Within DFT (r2SCAN), Ar at the Σ9 (221)[1-10] symmetric tilt grain boundary in bcc Mo (one solute atom per 0.89 nm²) (remark: not checked against measurements) is found to have a solute segregation energy at the fracture surface, lowest-energy site of both surfaces, relative to a substitutional site in bulk Mo (negative means attraction to the surface) of -8.59 eV.